Calculated properties

According to SevenNet-0+D3(BJ) (machine-learned potential), strontium dithionate (R3, #146) has a softest optical mode frequency at q = 0 (negative if unstable) of 80.00 cm⁻¹. At the MACE-MPA-0 (machine-learned potential) level, Ti4Mo (P21/m) shows a softest optical mode frequency at q = 0 (negative if unstable) of 56.63 cm⁻¹. According to DFT-PBEsol, Ti2IrSi2 (C2/m, #12) has a softest optical mode frequency at q = 0 (negative if unstable) of 110.4 cm⁻¹. According to DFT-PBEsol, Ba5Zn4Ga (P4/mmm) has a softest optical mode frequency at q = 0 (negative if unstable) of 31.49 cm⁻¹. At the DFT-PBEsol level, ordered Hg0.5Zn0.5Se0.5Te0.5 (Pmn21, #31) shows a softest optical mode frequency at q = 0 (negative if unstable) of 19.57 cm⁻¹. According to DFT-PBEsol, Ba4IrCuZn2 (P-6m2, #187) has a softest optical mode frequency at q = 0 (negative if unstable) of 10.52 cm⁻¹. At the DFT-PBEsol level, Pd2InSb (P21/c, #14) shows a softest optical mode frequency at q = 0 (negative if unstable) of 62.20 cm⁻¹. According to EAM (force field), MoPt3Pd3 (P63/m) has a softest optical mode frequency at q = 0 (negative if unstable) of 67.29 cm⁻¹. At the DFT-PBEsol level, InSnSb (P3m1, #156) shows a softest optical mode frequency at q = 0 (negative if unstable) of 85.05 cm⁻¹. According to SevenNet-l3i5 (machine-learned potential), CuHfP2 (P4/nmm, #129) has a softest optical mode frequency at q = 0 (negative if unstable) of 63.03 cm⁻¹. According to SevenNet-0 (machine-learned potential), Ag4CuIn3 (P3m1) has a softest optical mode frequency at q = 0 (negative if unstable) of 20.79 cm⁻¹. At the PET-OMat-S (machine-learned potential) level, Ti3Mo2Pt (P4/mmm, #123) shows a softest optical mode frequency at q = 0 (negative if unstable) of 59.76 cm⁻¹.